Computed values

At the RPBE//rev-vdW-DF2 level, CH3OH* → CH3* + OH* over Ru(10-15) precovered with 1,3-cyclohexadiene at 1.2 nm⁻² (1.69 nm² cell, chd: 1,3-cyclohexadiene) (remark: not checked against measurements) shows a reaction energy at infinite separation of the adsorbed species of -1.11 eV.

According to harmonic transition-state theory on r²SCAN+rVV10//rev-vdW-DF2, CH3CH2OH(ads) → CH2CH2OH(ads) + H(ads) on Rh(111) at a F precoverage of 9.9 nm⁻² (surface cell area 1.01 nm²) (remark: the same calculation in rev-vdW-DF2 missed its lab check on clean surfaces' barriers; any barrier to entering the layer is left out; the slab's lower magnetic state isn't used) has a log10 of the reactive sticking coefficient at 300 °C, neglecting site blocking by the layer of 0.0.

According to rev-vdW-DF2, an ordered monolayer of the phosphonic acid C18H39O3P (R-PO(OH)2 → RPO3H* + ½ H2, R = octadecyl) on Cu(110) (clean surface) (2-molecule cell, 3.19 molecules/nm²) (remark: this kind of calculation missed its lab check; such tilts were far too large) has a mean chain tilt from the substrate normal of 55 degrees.

According to PBEsol ΔSCF on r²SCAN+rVV10 geometries, a C atom (in CH3AlCl; bonded to 3 H and Al) of the adsorbed product of the step O-H* + AlMe2Cl → O-AlMeCl* + CH4 on hydroxylated m-ZrO2(001) at a bridging OH coverage of 7.5 nm⁻² (surface concentration Γ = 0.93 nm⁻²) (remark: not checked against measurements; the product may have lower forms) has a ΔBE(C 1s) vs. C bonded to 3 H and Al in AlMe2Cl(g) of -1.94 eV.

According to optB88-vdW//rev-vdW-DF2, the reaction Ni(tmeda)* → Ni(CH3N(CH2)CH2CH2N(CH3)CH3)* + H* on Al-terminated Ni2Al3(10-11) (tmeda: tetramethylethylenediamine) (remark: this method puts whole depositions too far uphill) has a reaction energy at infinite separation of the adsorbed species of -0.40 eV.

At the r²SCAN level, an O atom (bonded to 1 In, 1 Ga and 2 Zn; 2.75 Å from the defect) at interstitial H (charge -1; as a hydroxyl; nearest metals In at 2.4 Å, In at 2.6 Å, Zn at 2.6 Å, Zn at 2.8 Å and Ga at 2.9 Å) in InGaZnO4 quenched into the amorphous state at 270 K ps⁻¹ (remark: such values missed their lab check; a learned potential made the glass; it may ionize in a larger cell; metals trap two of the electrons, and in HSE06 such forms are almost never as stable as charge +1; includes a lasting rearrangement of the glass) shows a ¹⁷O QCC (C_Q) of -2.47 MHz and an EFG tensor asymmetry of 0.57.

At the harmonic transition-state theory on optB88-vdW//rev-vdW-DF2 level, the SiI3N(C(CH3)(NCH3))(CH3)* → SiI2N(C(CH3)(NCH3))(CH3)* + I* step on ScSi(010) (Sc/Si termination, axes c < a < b) (remark: the same calculation in rev-vdW-DF2 missed its lab check on barriers; it probably has a faster way to split; no saddle, as the path falls straight to the products; a reactant or product has no intact minimum; further bonds break past the saddle) shows a common logarithm of the rate constant of the back reaction in s⁻¹ per site, at 300 °C and unit coverages of -12.3.

According to rev-vdW-DF2, the band of the O-H stretch of OH bonded to Zn (one mode per cell) at the reacting site after the step O-H* + HfCl4 → O-HfCl3* + HCl on hydroxylated wurtzite ZnO(0001), with 5.6 bridging OH per nm² (1.1 nm² cell) (remark: such values missed their lab check in r2SCAN+rVV10; the slab has an unscreened polarization field; the product may have lower forms) has an ω_harm of 3681 cm⁻¹.